First-principles data

We ran DFT (r2SCAN) on Cs2WO4 (Pnma) and found that its formation energy is -2.4 eV/atom.
When Bi(C2O4)(OH) (Pnma) is calculated with hybrid DFT (HSE06), the formation energy is -1.2 eV/atom.
When SrY3Pd4 (Im-3m) is calculated with DFT-PBEsol, the formation energy is -0.7 eV/atom.
We ran r²SCAN+rVV10 on NbRhSb (F-43m) and found that its formation energy is -0.4 eV/atom.